DFT results

1. [Fe(C2O4)(OH)(H2O)3] in aqueous solution, octahedral, sextet, ligand bound by 2 carboxyl O; ligand, in any protonation state: oxalate: ωB97M-V/SMD//B3LYP-D4 with no outer waters minimum WBI of the Fe–O bonds to the ligand's carboxyl donor atoms 0.23, Fe–O(ligand carboxyl) Wiberg bond order (max.) 0.33, Fe–OH Wiberg bond index 0.62, min. Fe–O(aqua) Wiberg bond order (WBO) 0.18, WBI_max(Fe–OH₂) 0.19